Calculated properties

WC predicts that cubic PdAu [Pm-3m, no. 221] has a calculated band gap E$_g$ of 0.00 eV. PBEsol predicts that monoclinic HfTaZr$_2$Ti$_4$Si$_8$ [Cm, no. 8] has a mean separation ⟨d⟩ between hafnium and its 7 closest neighbors of 2.723 Å and a mean separation ⟨d⟩ between tantalum and its 7 closest neighbors of 2.701 Å. AM05 gives a neutral O self-interstitial in m-HfO$_2$ (24-atom cell, O-rich) (remark: doubtful: it includes the strain energy of another functional's geometry) a ΔE$_f$ of 1.55 eV. PBEsol predicts that a neutral Ga vacancy (site 4 of 4) in Ga2PAs [P2] (32-atom cell, from the pure elements) has a ΔE$_f$ of 3.68 eV. PBEsol gives a (001)-oriented cubic SnS$_2$ surface [Fd-3m, no. 227] (10.4 Å film) a surface formation energy of 0.39 J/m^2. r2SCAN gives a (11-20)-oriented rhombohedral CsSbF$_6$ surface [R-3, no. 148] (11.3 Å film) an IP of 9.98 eV. PBEsol gives W on the Ti site in rhombohedral CrTiN$_2$ [R-3m, no. 166] (1 in 7) a substitution energy E$_{sub}$ of 3.66 eV. PBEsol predicts that a neutral H interstitial in cubic K2SiF6 [Fm-3m] (36-atom cell) (remark: doubtful) has a maximum local spin moment of 0.741 Bohr magnetons. PBE predicts that Bi substituting for Ni in Ni2SiO4 [Fd-3m] (1 in 8) has a substitution energy E$_{sub}$ of 1.50 eV. PET-OMAD-S (machine-learned potential) gives Sb on the Si site in A15 V$_3$Si (1 in 8) a substitution energy E$_{sub}$ of 1.19 eV. AM05 predicts that orthorhombic Ta$_3$TiZn$_2$Si$_2$ [Fmm2, no. 42] has an enthalpy of formation of -0.26 eV atom⁻¹. PBE predicts that trigonal ReRu [P-3m1, no. 164] has a calculated band gap E$_g$ of 0.00 eV. PET-OMat-S (machine-learned potential) predicts that SnSi4C3Ge2 [P3m1] has an elastic tensor component C$_{44}$ of 52.67 GPa, a Voigt-Reuss-Hill Poisson ratio ν$_{VRH}$ of 0.280 and a theoretical Vickers hardness (H$_v$, empirical model) of 8.530 GPa. PBE+D3(BJ) predicts that rhombohedral Ag$_3$TeS$_3$Cl [R3m, no. 160] has a volume per atom of 24.3 Å^3/atom. PBEsol predicts that a (11-20)-oriented rhombohedral CdPb surface [R-3m, no. 166] (8.5 Å film) has an electron work function of 3.86 eV. PBEsol predicts that a (11-20)-oriented film of Ta$_2$CS (about 8 Å thick (on the ordered crystal's own axes)) has an electron work function of 4.13 eV.